Simulation summary

- Cd4Hg2Se2TeS3 [C2], at 2 GPa: DSH+SOC computed minimum direct band gap 1.284 eV
- Rb2InBiI6 [R3, no. 146], at a pressure of 3 GPa: PBEsol computed minimum direct band gap 1.147 eV